Simulation summary

Within rev-vdW-DF2//r2SCAN+rVV10, AlCl3 adsorbed on bare MgO(100) (coverage 0.71 per nm², intact) (remark: not checked against measurements) is found to have an E(adsorbate/surface) − E(surface) − ½E(Al2Cl6) of -1.91 eV.

The reaction O-WF5* + AlHMe2 → O-WHF4* + AlMe2F (ligand swap with a co-reactant; following O-H* + WF6 → O-WF5* + HF; the grafted W is bonded to one O of the surface) on α-cristobalite SiO2(101) terminated by 4.9 non-geminal single silanol groups per nm² (slab model with a 1.63 nm² lateral cell) was studied in transition-state theory on ωB97M-V//r2SCAN+rVV10 (remark: not checked against measurements; the products lie above the transition state), where its log10 of the number of barrier crossings per second per free site from the gas at 1 Torr, 300 °C equals 4.0, its log10 of the number of barrier crossings per second per free site from the gas at 1 Torr, 400 °C equals 3.3, its base-10 logarithm of the rate constant (s⁻¹) at 100 °C, with the adsorbed state as the initial state equals 3.2, its base-10 logarithm of the rate constant (s⁻¹) at 200 °C, with the adsorbed state as the initial state equals 5.1, its base-10 logarithm of the rate constant (s⁻¹) at 300 °C, with the adsorbed state as the initial state equals 6.3 and its base-10 logarithm of the rate constant (s⁻¹) at 400 °C, with the adsorbed state as the initial state equals 7.1.

the aqueous-phase attack of the NH2O⁻ ion that cleaves the Si–N bond of SiF3-NHSiH3 (a cluster representing silicon nitride) (3 added explicit waters, c(etchant) = 1 mol/L, along the associative path) was studied in LC-ωPBE-D3(BJ)/SMD//B3LYP-D4 (remark: this method missed its lab check; the change with temperature is unreliable; ωB97M-V's Si-N barriers are far below those from measured etch rates), where its log10 of the pseudo-first-order Eyring rate constant per bond in s⁻¹ at 80 °C and 1 mol/L etchant equals 6.8.

the gas-phase dissociation ZnClI → ZnCl + I was studied in ωB97M-V//ωB97X-D3(BJ) (remark: not checked against measurements), where its D_0 equals 3.19 eV.

Within RPBE, Pd at the coincidence interface of Cu(111) with Ta-terminated WC-type TaN(0001) (one solute atom per 0.66 nm², matched at 4:3 surface cells, rotated by 30°, TaN strained by -0.6% and -0.6%) (remark: the same calculation in r2SCAN missed its lab check; an idealized interface, with no sites tried inside the TaN; the conductor would break within itself first) is found to have a Rice-Wang change in cleavage work per impurity atom (negative when embrittling), impurity left on the TaN side of the cleaved interface of -0.75 eV.

Within binary-encounter-Bethe (BEB) theory on Hartree-Fock orbitals with an ωB97M-V threshold, gaseous BH(OtBu) (name: (tert-butoxo)hydridoboron) (remark: not checked against measurements) is found to have a total electron ionization cross section at 50 eV of 12.8 Å², a total electron ionization cross section at 70 eV of 13.7 Å², a total electron ionization cross section at 100 eV of 13.5 Å², a total electron ionization cross section at 200 eV of 10.9 Å², a total electron ionization cross section at 500 eV of 6.43 Å² and a total electron ionization cross section at 1000 eV of 3.91 Å².

H in an interstitial position neighboring an O interstitial (H_i–O_i) in InGaZnO4 (space group P2/m) (cation-ordered structure, total magnetic moment 0 μB for q = +1 and 1 μB for q = 0, metastable configuration at q = +1) was studied in HSE (remark: a lower electronic state was found; one charge is never the lowest (negative U); one vibration describes it poorly; such values missed their lab check), where its dimensionless Huang–Rhys coupling constant S for the defect relaxing in charge state +1 from its charge 0 geometry equals 67, its effective harmonic phonon energy of the q = +1 potential energy curve in the +1/0 configuration coordinate diagram equals 45 meV and its effective harmonic phonon energy of the q = 0 potential energy curve in the +1/0 configuration coordinate diagram equals 29 meV.

the gas-phase dissociative electron attachment e⁻ + InMe(tBu) → InMe + tBu⁻ was studied in r2SCAN-D4//ωB97X-D3(BJ) (remark: not checked against measurements), where its thermochemical threshold at 0 K equals 0.83 eV.

Within r2SCAN+rVV10//rev-vdW-DF2, the reaction 33/2 Mo(s) + MoCp(CO)2(NO)(g) → 7 Mo2C(s) + Mo2N(s) + 3/2 MoO2(s) + 5/2 H2(g) (remark: this method missed its lab check, putting depositions too far uphill) is found to have an electronic energy of reaction of -10.81 eV, a Gibbs reaction energy at 200 °C, all gases at 1 bar each of -11.68 eV, a Gibbs reaction energy at 300 °C, all gases at 1 bar each of -11.70 eV and a Gibbs reaction energy at 400 °C, all gases at 1 bar each of -11.74 eV.

Within PBEsol on r2SCAN+rVV10 geometries, 180° domain wall on (100) in ferroelectric orthorhombic Pca2_1 Hf0.5Zr0.5O2 with Si substituted for Hf at the wall (wall preserving the tetragonal pattern and polar-layer registry, alternating cation layers stacked along c, defect of charge 0 at (0, 0, 0) in the nonpolar parent cell, one per 51 Å² of wall) (remark: not checked against measurements; the defect partly reverses its neighbours; the wall slides freely from some places; the fixed cell favours places midway through a step; the wall is held partway through a step, so it depends on the defects' spacing) is found to have a defect binding energy at the domain wall, where positive values favor binding of 0.325 eV.

Within PBEsol on r2SCAN geometries, a single Sn interstitial in amorphous SiOₓ, x = 1.5 (charge state 0, averaged over the lowest-energy site in each cell) (remark: not checked against measurements; the glass is a bond-switching model; charge or spin leaves the guest in some cells) is found to have a solution energy relative to bulk Sn of 2.49 eV and a solution energy relative to a free Sn atom of -1.07 eV.

Within transition-state theory on optB88-vdW//r2SCAN+rVV10 (no better than guessing on published processes), the initial uptake of bis(ethylcyclopentadienyl)ruthenium after the inhibitor diethyl disulfide (100 Pa; a layer with a one-molecule gap in each cell wherever it stays) on clean Ru(0001) vs. methylated amorphous SiO2 as a proxy for SiOCH, with Si-CH3 and OH densities of 2.8 and 1.4 nm⁻² (precursor pressure of 10 Pa) (remark: r2SCAN+rVV10 missed its lab check on sticking probabilities; first steps on ideal surfaces, not a film's selectivity; one patch of a glass that a learned potential made; the limits are for a further step that takes 1 s or no time; the slab may have a lower form; this approach missed its lab check on selectivity; uptake on Ru(0001) is rough; uptake on SiOCH may be too high) is found to have a lower bound on log10 of the ratio of uptake rates, Ru(0001) to SiOCH, at 150 °C of 14.4 and an upper bound on log10 of the uptake-rate ratio, Ru(0001) to SiOCH, at 150 °C of 18.1.

Within GGA-PBEsol, C-doped antipolar orthorhombic Pbca ZrO2 with 12.5% of the cation sites occupied by C (unstressed, disorder represented by a single Zr28C4O64 quasirandom cell) (remark: not checked against measurements) is found to have an energy relative to the m-phase of 68.5 meV per formula unit.

The reaction O-[C6H11]* + Hf(NMe2)4 → O-Hf(NMe2)3* + [C6H11]NMe2 (Hf(NMe2)4 = tetrakis(dimethylamido)hafnium) at a full inhibitor layer of 3-hexyne (bound by hexyne + H* → C6H11*; 2.8 per nm²), less one molecule per cell, on Cu2O(100) with bridging OH at an areal density of 5.6/nm², standing in for copper's native oxide (1.43 nm² of surface per supercell) was studied in HSE06-D3(BJ)//r2SCAN+rVV10 (remark: not checked against measurements), where its reaction energy to the adsorbed products, relative to the separated reactants equals 0.92 eV.

Within r2SCAN+rVV10, wurtzite-structure GaN containing 4.17 at.% magnesium and 4.17 at.% titanium relative to total cations (unstressed, disorder represented by a single Ga44Mg2Ti2N48 quasirandom cell) (remark: this method missed its lab check) is found to have an electronic dielectric constant in the basal plane of 5.48 and an ion-clamped dielectric constant parallel to c of 5.66.

wurtzite Al0.67Sc0.33N with Zn on 12.5% of the cation sites and compensating vacancies on 4.17% of the N sites (stress-free, one quasi-random Al26Sc16Zn6N46 cell) was studied in DFT-LDA, where its piezoelectrically stiffened longitudinal sound velocity along the c axis equals 7.71 km/s.

Within LAK + Landauer transport, an hcp Ru(0001) – ThSi2-type LaSi2(100) heterointerface (stack order bottom → top, 30:3 coincidence-lattice match, strained by at most 1.5%, twist angle 26° between consecutive crystals' close-packed rows) (remark: the same calculation in r2SCAN missed its lab check on sharp joins of pure metals; an idealized interface) is found to have a resistance–area product (RA) of 2.98 fΩ m², a mean electron reflectance for upward incidence from the lower Ru of 86.2 %, an averaged electron reflection probability from the overlying LaSi2 side of 55.4 % and an area-normalised Landauer conductance, G/A of 0.2377 ×10¹⁵ S/m².

Within harmonic transition-state theory on RPBE//rev-vdW-DF2, the reaction CH3N(CH)CH2CN(CH3)CH3* + O* → CH3N(C)CH2CN(CH3)CH3* + OH* on Ni(111) (remark: a lower path, on which other bonds change too, may exist) is found to have a base-10 logarithm of the per-site forward rate constant in s⁻¹ at 200 °C and unit coverages of 2.7, a base-10 logarithm of the per-site forward rate constant in s⁻¹ at 300 °C and unit coverages of 4.6, a base-10 logarithm of the per-site forward rate constant in s⁻¹ at 400 °C and unit coverages of 6.0 and a log10 of the reverse reaction rate per site in s⁻¹ at unit coverages and 300 °C of 0.4.

EtOH adsorbed on chlorinated rutile TiO2(110), with 2.6 terminal Cl and 2.6 bridging Cl per nm² (non-dissociative adsorption, θ = 0.87 nm⁻²) was studied in r2SCAN+rVV10, where its Q_Bader(adsorbate), net equals 0.08 e and its shift in the local vacuum level above the surface upon adsorption equals -0.58 eV.

Within transition-state theory on rev-vdW-DF2//r2SCAN+rVV10, the reaction Ga(CH3)3(g) + H* → Ga(CH3)2* + CH4(g) (exchange with a surface group; the molecule's C atom bonds to the surface group's H atom, and the rest of the molecule stays on the surface) at a surface P atom on In0.5Ga0.5P(001)-2×2:H (one hydrogen atom per dimer, 1.28 nm² surface cell) (remark: not checked against measurements; one random arrangement of the alloy) is found to have a log10 of the number of barrier crossings per second per free site from the gas at 1 Torr, 400 °C of -0.5, a log10 of the number of barrier crossings per second per free site from the gas at 1 Torr, 550 °C of -0.3, a log10 of the number of barrier crossings per second per free site from the gas at 1 Torr, 700 °C of -0.2, a base-10 logarithm of the rate constant (s⁻¹) at 400 °C, with the adsorbed state as the initial state of 6.2, a base-10 logarithm of the rate constant (s⁻¹) at 550 °C, with the adsorbed state as the initial state of 7.4 and a base-10 logarithm of the rate constant (s⁻¹) at 700 °C, with the adsorbed state as the initial state of 8.2.

I⁺ fragment ion production via e⁻ + MgClI → MgCl + I⁺ + 2e⁻ in the gas phase was studied in B2GP-PLYP-D3(BJ)//ωB97X-D3(BJ) (remark: not checked against measurements), where its thermochemical threshold at 0 K equals 13.62 eV.

Within GGA-PBEsol, an isolated Ta adatom at the A-type step (square microfacet) of Ru(0001) is found to have a closest Ru contact distance at the base of the step of 2.45 Å, a net Bader charge at the bottom of the step of 0.93 e and a size of the Hirshfeld local spin moment at the step foot of 0.00 μB.

Substitutional Cr neighboring a vacancy (Cr_Rh–V_Rh) in Rh (space group Fm-3m) (most stable configuration on the diffusion path) was studied in r²SCAN, where its m_loc (solute) equals 2.6 μB and its difference in total spin moment between the defective and perfect supercells, M(defect) − M(perfect) equals 0.5 μB.

the gas-phase reaction InMe2(acac) → InMe2 + acac (acac: acetylacetonato) was studied in ωB97M(2)//PBE0-D3(BJ) (remark: not checked against measurements), where its bond dissociation enthalpy, ΔH_298 equals 405.8 kJ mol⁻¹.